r2SCAN gives an O atom (bonded to 1 In, 1 Ga and 1 Zn at 1.82 to 2.23 Å) in amorphous In-Ga-Zn oxide (In:Ga:Zn = 3:2:1) (defect-free, quenched sample 7) (remark: such values missed their lab check; a learned potential made the glass) a ¹⁷O C_Q of -3.58 MHz and an asymmetry parameter of the nuclear quadrupole interaction of 0.59. r2SCAN with a full core hole predicts that an O atom (neighbours Ga at 1.94 Å (which has 4 O), Ga at 1.96 Å (4 O), Ga at 1.99 Å (4 O)) in amorphous Ga-Zn-O with Ga:Zn = 2:1 (defect-free, quenched sample 3, 1 eV broadening, energy scale calibrated to ZnO's measured peak) (remark: not checked against measurements; a learned potential made the glass) has an O K-edge absorption cross section at the 1st of 2 peaks of 1.63 Mb and a peak absorption cross section at the oxygen K edge (2nd peak out of 2) of 0.84 Mb. rev-vdW-DF2 gives the band of the bend of OH bonded to Si (the lower in wavenumber of 2 such; one mode per cell) at the reacting site after the step O-H* + SiMe3(NC4H8) → O-SiMe2(NC4H8)* + CH4 on hydroxylated α-cristobalite SiO<sub>2</sub>(101) (single silanols, 4.9 OH/nm²) (1.6 nm² cell) (remark: such values missed their lab check in r2SCAN+rVV10; the product may have lower forms) a harmonic vibrational wavenumber ν̃ of 1048 cm⁻¹. r2SCAN-D4/SMD//B3LYP-D4 gives Si-Si bond oxidation in an aqueous medium with HO<sub>2</sub>⁻ as the oxidant (silicon represented by a Si(SiH<sub>3</sub>)F<sub>2</sub>-SiH<sub>3</sub> cluster) (2 further explicit waters, etchant at 1 mol/L, multistep oxidation) (remark: this method missed its lab check; the change with temperature is unreliable) a log10 of the per-bond transition state theory rate in s⁻¹ at 80 °C in 1 M etchant of 8.1. rev-vdW-DF2 gives the reaction Ir(MeCp)(chd)(g) + 12 H2O(g) → Ir(s) + C6H6(g) + 6 CO2(g) + 33/2 H2(g) (chd: 1,3-cyclohexadiene) (remark: this method missed its lab check, putting depositions too far uphill) a reaction energy without zero-point or thermal corrections of 4.69 eV, a reaction free energy ΔG(T = 200 °C, p<sub>i</sub> = 1 bar for each gas) of -3.74 eV, a reaction free energy ΔG(T = 300 °C, p<sub>i</sub> = 1 bar for each gas) of -4.89 eV and a reaction free energy ΔG(T = 400 °C, p<sub>i</sub> = 1 bar for each gas) of -6.08 eV. r2SCAN+rVV10 gives a surface Hf atom (bonded to 6 O, and to Cl of the adsorbate; 1.2 Å below the adsorbate-free surface's top heavy atom) beside intact adsorbed BCl3 on clean m-HfO<sub>2</sub>(001) (coverage 0.95 per nm²) (remark: the surface is metastable, as it has a lower form; at best metastable, as a reacted form is lower; a bond of the surface opens) a minimum Hf–O bond length of 1.98 Å, a max. Hf-O bond distance of 2.24 Å and a Hf(surface)-Cl(adsorbate) bond distance of 3.07 Å. r2SCAN ΔSCF on r2SCAN+rVV10 geometries predicts that a C atom (in C3H9Si; bonded to 3 H and Si; one of 3 alike) of reacted SiMe3Cl (split into C3H9Si (on F) and Cl (on Zn)) on fluorinated ZnO(10-10) (wurtzite) with F at 11.9 per nm² (coverage 0.75 per nm²) (remark: its lab check passed, but had no case like this; the surface is metastable, as it has a lower form; other products may be lower) has an E<sub>B</sub>(C 1s) (adsorbate-free surface E<sub>vac</sub> = 0, calibrated to one experimental line) of 289.98 eV. DD-PBE0 on HSE06 geometries predicts that the complex formed by a W substitutional on Hf and an O-site vacancy (W<sub>Hf</sub>–V<sub>O</sub>) in HfZrO<sub>4</sub> (hafnium zirconium oxide) (Pc, #7) (polar orthorhombic phase, Hf and Zr in alternate (001) planes, charge -1, spin 1/2, on the O site with 1 Hf and 2 Zr at a mean 2.11 Å, about C1 symmetry, nucleus: O with 2 Zr at 2.10 to 2.17 Å, 1 Hf at 2.18 Å and 1 W at 2.28 Å, 2.28 Å from the atom with the most spin) (remark: this charge is never the stable one; the ground state is unsure) has a ¹⁷O isotropic hyperfine coupling constant of -2.80 MHz, an axial component of the ¹⁷O hyperfine tensor, (A∥ − A<sub>iso</sub>)/2 of -3.18 MHz, a ¹⁷O nuclear quadrupole coupling e²Qq/h of -2.23 MHz and a Voronoi atomic spin population ρ of 0.026 electrons. r2SCAN predicts that an O atom (bonded to 3 Ga at 1.84 to 1.91 Å) in Ga<sub>2</sub>O<sub>3</sub> in the amorphous phase (defect-free, quenched sample 7) (remark: such values missed their lab check; a learned potential made the glass) has a ¹⁷O C_Q of 5.27 MHz and an asymmetry parameter of the nuclear quadrupole interaction of 0.23. HISS gives interstitial H in amorphous In-Ga-Sn oxide (In:Ga:Sn = 4:1:1) (155-atom sample no. 2, Fermi level at the conduction band minimum, against ½H2) (remark: a learned potential made the glass; not checked against measurements; includes a lasting rearrangement of the glass) an energy of formation at the most favourable site as a hydroxyl group with two neighbouring trapped electrons (charge -1) of -0.87 eV. rev-vdW-DF2 predicts that c-[CH(SiI<sub>3</sub>)CHCHCHCH] adsorbed on Mo<sub>5</sub>Si<sub>3</sub>(110) with Si termination (remark: this method missed its lab check; some starts fell apart, so it may be short-lived) has an adsorption energy E<sub>ads</sub> (negative = bound) of -1.88 eV and a formation energy relative to HI(g), SiH<sub>4</sub>(g), CH<sub>4</sub>(g) and H<sub>2</sub>(g) of 1.93 eV. PBEsol on HSE06 geometries predicts that the complex formed by a La substitutional on Hf and a P substitutional on Si (La<sub>Hf</sub>–P<sub>Si</sub>) in zircon-type HfSiO<sub>4</sub> (charge +1, spin 1/2, about C2v symmetry, nucleus: P with 4 O at 1.53 to 1.54 Å, part of the defect, 5.31 Å from the atom with the most spin) (remark: not a gapped ground state in this method) has a Voronoi atomic spin population ρ of 0.000 electrons. HSE06 gives Mn on Ga's site next to a vacancy of Ga in wurtzite GaN (P63mc) (charge -3, spin 2, about Cs symmetry, nucleus: Ga with 4 N at 1.92 to 1.96 Å, 3.24 Å from the atom with the most spin, mean of 2 alike) (remark: may be spin-contaminated; the isotropic part lacks core polarization) a principal value of A(⁶⁹Ga) closest to zero of 9.67 MHz, a middle principal value of A(⁶⁹Ga) by magnitude of 10.4 MHz and a ⁶⁹Ga A-tensor eigenvalue of largest magnitude of 11.9 MHz. r2SCAN gives an O atom (bonded to 1 In and 2 Zn; 1.62 Å from the defect) at interstitial H (charge -1; as a hydroxyl; nearest metals Zn at 2.3 Å, Zn at 2.4 Å, Zn at 2.4 Å, In at 2.7 Å and Zn at 2.8 Å) in amorphous In-Zn-O with In:Zn = 1:3 (remark: such values missed their lab check; a learned potential made the glass; it may ionize in a larger cell; metals trap two of the electrons, and in HSE06 such forms are almost never as stable as charge +1; includes a lasting rearrangement of the glass) a ¹⁷O C_Q of 2.86 MHz and an asymmetry parameter of the nuclear quadrupole interaction of 0.38. optB88-vdW//rev-vdW-DF2 predicts that adsorbed NO on Ru(0001) (cyclopentadienyl precoverage 1.9 nm⁻²) (1.59 nm² cell) (remark: the same calculation in rev-vdW-DF2 missed its lab check on clean surfaces) has an adsorption energy E<sub>ads</sub> (negative = bound) of -2.95 eV. r2SCAN gives Cu segregated to the coincidence interface between Ir(111) and Ti(0001) (one solute atom per 1.02 nm², matched at 16:13 surface cells, rotated by 13.9°, Ti strained by 2.7% and 2.7%) (remark: not checked against measurements; an idealized interface, with no sites tried inside the Ti; the interface's composition is only metastable; a lower structure may exist) a solute segregation energy to the lowest-energy site from a substitutional site in bulk Ir (negative if bound) of -0.34 eV. r2SCAN+rVV10 predicts that 4H-SiC(11-20), clean before adsorbing 1.9 Cl nm⁻² (1.07 nm² cell) (remark: this method missed its lab check on level shifts) has a surface-modification-induced change in vacuum level relative to the electrostatic potential at the slab center of 0.25 eV. harmonic transition-state theory on r2SCAN+rVV10//rev-vdW-DF2 predicts that the surface reaction CHCC_ads → CHC_ads + C<sub>ads</sub> at the Al-terminated (100) surface of NiAl (remark: the same calculation in rev-vdW-DF2 missed its lab check on barriers; a much lower path may exist) has a decadic logarithm of the forward rate coefficient in s⁻¹ at 200 °C of -9.3, a decadic logarithm of the forward rate coefficient in s⁻¹ at 300 °C of -5.4, a decadic logarithm of the forward rate coefficient in s⁻¹ at 400 °C of -2.6 and a common logarithm of the rate constant of the back reaction in s⁻¹ per site, at 300 °C and unit coverages of -7.4. r2SCAN predicts that Br in an interstitial position (Br<sub>i</sub>) in Cu (Fm-3m, #225) (most stable site, Br next to 6 Cu, host Cu displaced off the lattice sites, Br taken from Br2 gas) (remark: not checked against measurements; the small cell strains the interstitial, raising its energy) has an E<sub>sol</sub> (no ZPE) of 5.48 eV and an E<sub>sol</sub> (with ZPE) of 5.51 eV. r2SCAN+rVV10 predicts that one S atom on free-standing pristine graphene (at the transition state for passing through) (remark: bonds of the sheet break open) has a distance from the midplane of the sheet of 0.14 Å, a net Bader charge of sulfur of 0.70 e, a m_S within the PAW augmentation sphere of 0.00 Bohr magnetons, a minimum guest-to-sheet sulfur–carbon distance r<sub>min</sub> of 1.73 Å, a greatest distance by which a membrane atom is displaced of 1.70 Å and a substrate deformation energy of 13.69 eV. r2SCAN gives NiGe (nickel germanide) (Pnma, #62) (MnP-type structure, axes b < a < c, in shear on (010) along [001], other stresses relaxed) an elastic strain energy per atom at a shear strain of 10.5% of 28.5 meV atom⁻¹. r2SCAN predicts that N interstitial near the SiO<sub>2</sub>/Si<sub>3</sub>N<sub>4</sub> interface (1.1 Å into the amorphous SiO2 from interface 2, bonded to 1 N + 1 Si at charge +1, bonded to 3 Si at charge -3) (remark: one site in one model; a metastable level in HSE06; includes a wider rearrangement of the stack; the defect moves or rebonds away from this site; not converged with the cell's size; an unsure charge correction; the same calculation in HSE06 missed its lab check) has an ε(-2/-3) − E<sub>VBM</sub>, a-Si<sub>3</sub>N<sub>4</sub> of 1.65 eV. r2SCAN+rVV10 gives one Cu adatom on free-standing graphene with a V2(H)4 divacancy, i.e. one H bonded to each of the 4 rim atoms (at the transition state for passing through) a shortest Cu–H interatomic distance of 1.92 Å. r2SCAN predicts that an O atom (bonded to 2 Ga at 1.78 to 1.80 Å) in amorphous In-Ga-O with In:Ga = 1:5 (defect-free, quenched sample 3) (remark: such values missed their lab check; a learned potential made the glass) has a ¹⁷O C_Q of 4.47 MHz and an asymmetry parameter of the nuclear quadrupole interaction of 0.77. PBEsol on rescaled r2SCAN geometries gives Cl trapped at a vacancy of B in HfB2 (P6/mmm) (Cl next to 1 B, including the vacancy's formation, Cl taken from HCl with release of H2, removed B referred to the pure element) (remark: not checked against measurements) an E<sub>sol</sub> (no ZPE) of 9.53 eV and an energy of dissolution (r2SCAN ZPVE included) of 9.55 eV. r2SCAN+rVV10 with HSE06 band edges gives Bi on As's site in Al4Sb3As (P-43m) (an ordered alloy) an only stable charge state of 0.00 e. r2SCAN+rVV10 on rev-vdW-DF2 geometries predicts that an ordered monolayer of the carboxylic acid C19H38O2 (R-COOH → RCOO* + ½ H2, R = octadecyl) on bare (110)-oriented RuAl surface (5.32 molecules per nm², 2 per cell) (remark: this kind of calculation missed its lab check; r2SCAN+rVV10's magnetism here may be an artefact; such changes were mostly too negative) has a WF shift vs. uncoated substrate of -1.65 eV. r2SCAN+rVV10//rev-vdW-DF2 gives the reaction Zr(CH3)Cp2* → ZrCp2* + CH3* on Al-terminated D023-ZrAl3(110) (remark: this method puts whole depositions too far uphill) a reaction energy with each species adsorbed separately of -0.01 eV. ωB97X-D3(BJ) gives gaseous NiPr2⁺ (singlet, rearranged, cation of: diisopropylaminyl radical) a Hirshfeld charge on N of -0.01 e. HSE06 gives the complex formed by an Y substitutional on Al and an Al-site vacancy (Y<sub>Al</sub>–V<sub>Al</sub>) in wurtzite AlN (P6<sub>3</sub>mc, #186) (charge -2, spin 1/2, about Cs symmetry, nucleus: N with 4 Al at 1.87 to 2.23 Å, 2.82 Å from the atom with the most spin) a smallest-magnitude principal value of the ¹⁴N hyperfine tensor of 6.49 MHz, a principal component of A(¹⁴N) with the second-largest magnitude of 6.56 MHz, a ¹⁴N hyperfine A-tensor eigenvalue with the largest absolute value of 16.1 MHz and a part of the ¹⁴N hyperfine constant a<sub>iso</sub> due to core-electron spin polarization of -2.96 MHz. harmonic transition-state theory on RPBE//rev-vdW-DF2 predicts that the reaction Si2H6* → SiH3SiH2* + H* on Si-terminated PtSi(011) (axes b < a < c) precovered with 15.8 Si per nm² (1.58 nm² cell) (remark: the surface itself rearranges; the layer rearranges into a lower form than its reference; an adsorbed state may be short-lived; the search may have missed a lower arrangement of the layer) has a common logarithm of the rate constant of the back reaction in s⁻¹ per site, at 300 °C and unit coverages of -2.9. HSE06 on r2SCAN+rVV10 geometries gives ZrO<sub>2</sub> in the monoclinic P21/c phase, anion-codoped with N (3.12% of anion sites) and F (3.12% of anion sites) (stress-free, Zr32O60N2F2 cell) (remark: not checked against measurements) a ΔE<sub>HOMO</sub> relative to the polar Pca2_1 phase, aligned at the anions of 0.02 eV and a ΔE<sub>C</sub> relative to the polar Pca21 phase (aligned at the anions) of -0.25 eV.